Computed values

bare AlN(10-10), surface N atom (bonded to 3 Al, and to Ru of the adsorbate; level with the adsorbate-free surface's top heavy atom; one of 2 alike) beside adsorbed RuCp2 (with a ligand detached from its metal), coverage 1.08 per nm²; r2SCAN+rVV10 (remark: partly dissociated, with a bond stretched by over 18%); d$_{min}$(N–Al) 1.81 Å; d$_{max}$(N–Al) 1.88 Å; substrate–adsorbate bond distance d(N–Ru) 2.30 Å